First-principles data

Calculations on wurtzite GaN, 180° DW, (21-30) wall plane, V_N at the wall (stepped IDB* (a kink each 2½ cells), propagating through movement of those kinks, net defect charge +3, one defect in each 87 Å² of wall) with LDA on r2SCAN+rVV10 geometries (remark: not checked against measurements; one structure has almost no gap; uncorrected for its images' field, which can attract the wall) yield a defect–domain-wall binding energy (positive = attractive) of 0.458 eV and an unsigned energy difference of the defect between the two domains of 0.001 eV.
With PBEsol on r2SCAN+rVV10 geometries, we obtain for Gd in place of Zr at the 180° domain wall on (100) in polar orthorhombic (Pca21) ZrO2 (with the tetragonal pattern reversed and the polar layers in register, charge -1, defect at (0, 0, 0) of the non-polar parent's cell, one defect per 51 Å² of wall) (remark: not checked against measurements; uncorrected for its images' field, which can attract the wall) a defect–domain-wall binding energy (positive = attractive) of 0.147 eV and an unsigned energy difference of the defect between the two domains of 0.000 eV.
With HSE06 on r2SCAN+rVV10 geometries, we obtain for hafnium substituted on the zirconium site at the 180° domain wall on (100) in ferroelectric Pca2_1 ZrO2 (with the tetragonal pattern reversed and the polar layers in register, charge 0, defect at (0, 0, 0) of the non-polar parent's cell, one defect per 51 Å² of wall) (remark: not checked against measurements) a defect–domain-wall binding energy (positive = attractive) of 0.004 eV and an unsigned energy difference of the defect between the two domains of 0.000 eV.
With HSE06 on r2SCAN+rVV10 geometries, we obtain for V_O at the 180° (010) DW in polar o-phase HfO2 (Pca2_1) (with the tetragonal pattern reversed and the polar layers in register, which is locally Pbca, at +1% biaxial strain across the polar axis, charge +2, defect at (0.25, 0.25, 0.25) of the non-polar parent's cell, 4-fold O site, one defect per 53 Å² of wall) (remark: not checked against measurements; uncorrected for its images' field, which can attract the wall) a defect–domain-wall binding energy (positive = attractive) of 0.002 eV and an unsigned energy difference of the defect between the two domains of 0.001 eV.
Calculations on Sr substituting for Zn at the 180° domain wall on (21-30) in wurtzite ZnO (stepped IDB* (a kink each 2½ cells), propagating through movement of those kinks, net defect charge 0, one defect in each 89 Å² of wall) with HSE06 on r2SCAN+rVV10 geometries (remark: not checked against measurements) yield a defect–domain-wall binding energy (positive = attractive) of 0.090 eV and an unsigned energy difference of the defect between the two domains of 0.001 eV.
Calculations on V_O at the 180° (010) DW in polar o-phase Hf0.5Zr0.5O2 (Pca2_1) (unchanged tetragonal pattern, no offset of the polar layers, alternating (001) cation layers, defect of charge +1 at (0.25, 0.75, 0.25) in the nonpolar parent's unit cell, 3-coordinated O site, one defect per 53 Å² of domain wall) with r2SCAN on r2SCAN+rVV10 geometries (remark: not checked against measurements; the wall slides freely from some places; the wall is held partway through a step, so it depends on the defects' spacing; uncorrected for its images' field, which can attract the wall) yield a defect–domain-wall binding energy (positive = attractive) of 0.119 eV.
Calculations on Mg in place of Al paired with a vacancy of N at the 180° domain wall on (10-10) in wurtzite AlN (the zigzag inversion boundary IDB*, charge +2, defect at (0.333, 0.667, 0) and (0.333, 0.667, -0.5) of the non-polar parent's cell, one defect per 93 Å² of wall) with PBEsol on r2SCAN+rVV10 geometries (remark: not checked against measurements; uncorrected for its images' field, which can attract the wall) yield a defect–domain-wall binding energy (positive = attractive) of 0.475 eV and an unsigned energy difference of the defect between the two domains of 0.184 eV.
Calculations on N substituting for O at the 180° domain wall on (100) in tetragonal PbTiO3 (a, b lattice-matched to SrTiO3, defect charge -1 e, position (0.5, 0, 0.5) in fractions of the non-polar parent unit cell, 1 defect/65 Å² of domain wall) with LDA on r2SCAN+rVV10 geometries (remark: not checked against measurements; uncorrected for its images' field, which can attract the wall) yield a defect–domain-wall binding energy (positive = attractive) of 0.046 eV and an unsigned energy difference of the defect between the two domains of 0.002 eV.
With PBEsol on r2SCAN+rVV10 geometries, we obtain for scandium replacing gallium paired with oxygen replacing nitrogen at the 180-degree domain wall on (10-10) in wurtzite GaN ((10-10) IDB*, defect charge q = +1, sites (0.333, 0.667, 0) and (-0.333, 0.333, 0) referred to the non-polar parent structure, wall area per defect 99 Å²) (remark: not checked against measurements; uncorrected for its images' field, which can attract the wall) a defect–domain-wall binding energy (positive = attractive) of 0.271 eV and an unsigned energy difference of the defect between the two domains of 0.000 eV.
Calculations on Y substituting for Al at the 180° domain wall on (10-10) in wurtzite AlN (zigzag IDB*, defect charge 0 e, 1 defect/93 Å² of domain wall) with PBEsol on r2SCAN+rVV10 geometries (remark: not checked against measurements) yield a defect–domain-wall binding energy (positive = attractive) of 0.077 eV and an unsigned energy difference of the defect between the two domains of 0.000 eV.
With LDA on r2SCAN+rVV10 geometries, we obtain for a vacancy of Li at the 180° domain wall on (11-20) in R3c LiNbO3 (Y domain wall, defect in charge state -1 at fractional (0.25, 0.25, 0.25) of the non-polar rhombohedral parent cell, 82 Å² of wall area per defect) (remark: not checked against measurements; uncorrected for its images' field, which can attract the wall) a defect–domain-wall binding energy (positive = attractive) of 0.085 eV and an unsigned energy difference of the defect between the two domains of 0.004 eV.
Calculations on a proton bound to O at the 180° domain wall on (100) in tetragonal BaTiO3 (with a and b clamped to SrTiO3, charge +1, defect at (0.5, 0.5, 0) of the non-polar parent's cell, one defect per 65 Å² of wall) with PBEsol on r2SCAN+rVV10 geometries (remark: not checked against measurements; uncorrected for its images' field, which can attract the wall) yield a defect–domain-wall binding energy (positive = attractive) of 0.030 eV and an unsigned energy difference of the defect between the two domains of 0.000 eV.
Calculations on polar orthorhombic Pca2₁ Hf0.5Zr0.5O2 with Y on an Hf site paired with a vacant O site at the 180° domain wall on (100) (tetragonal mode changes sign, polar-layer registry maintained, [001] cation ordering in alternating layers, defect charge +1, coordinates (0, 0, 0) and (0.25, -0.25, 0.25) referred to the paraelectric parent cell, 3-fold coordinated oxygen position, one complex in 51 Å² of wall) with LDA on r2SCAN+rVV10 geometries (remark: not checked against measurements; the wall slides freely from some places; uncorrected for its images' field, which can attract the wall) yield a defect–domain-wall binding energy (positive = attractive) of 1.168 eV.
Calculations on an Sc_Al + V_N complex at the (10-10)-plane 180° domain wall in wurtzite AlN ((10-10) IDB*, defect charge q = +1, sites (0.333, 0.667, 0) and (-0.333, 0.333, 0) referred to the non-polar parent structure, wall area per defect 185 Å²) with LDA on r2SCAN+rVV10 geometries (remark: not checked against measurements; uncorrected for its images' field, which can attract the wall) yield a defect–domain-wall binding energy (positive = attractive) of 0.341 eV and an unsigned energy difference of the defect between the two domains of 0.000 eV.
With HSE06 on r2SCAN+rVV10 geometries, we obtain for cerium substituted on the hafnium site at the 180° domain wall on (100) in ferroelectric Pca2_1 HfO2 (same tetragonal distortion in both domains, no polar-layer offset, q = 0, defect at nonpolar parent coordinates (0, 0, 0), 51 Å² of DW per defect) (remark: not checked against measurements; the fixed cell favours places midway through a step) a defect–domain-wall binding energy (positive = attractive) of 0.090 eV.
With PBEsol on r2SCAN+rVV10 geometries, we obtain for the (Mg_Al + Hf_Al) pair at the 180° (11-20) DW in wz-AlN (inversion boundary with armchair geometry, one defect of charge 0 per 107 Å² of boundary, on sites (0.333, 0.667, 0) and (-0.333, 0.333, -0.5) of the nonpolar prototype cell) (remark: not checked against measurements) a defect–domain-wall binding energy (positive = attractive) of 0.038 eV and an unsigned energy difference of the defect between the two domains of 0.067 eV.